PW91 run on (001)-oriented indium bismuthide surface (P4/nmm, #129), 9.7 Å film finished: workfunction = 4.36 eV
DFT (PBE) run on TaWSe4, sheet finished: workfunction = 5.30 eV
DFT (PBEsol) run on (100)-oriented diiron arsenide surface (P4/nmm, #129), 5.4 Å film finished: workfunction = 4.59 eV
DFT-LDA run on calcium diazenide, (100)-oriented film, about 9 Å thick, with Ba for the outermost Ca finished: workfunction = 0.90 eV
DFT (PBEsol) run on (110)-oriented fluorite-type Al2Cu surface, 6.1 Å film finished: workfunction = 4.55 eV
DFT (PBE) run on (010)-oriented Rb2Pd3Se4 surface (Fddd, #70), 8.5 Å film finished: workfunction = 4.34 eV
DFT (PBEsol) run on (11-20)-oriented PtAuIn4 surface (R-3m, #166), 4.6 Å film finished: workfunction = 4.17 eV
DFT (PBEsol) run on (110)-oriented Sc2CN surface (P4/mmm, #123), 6.9 Å film finished: workfunction = 4.22 eV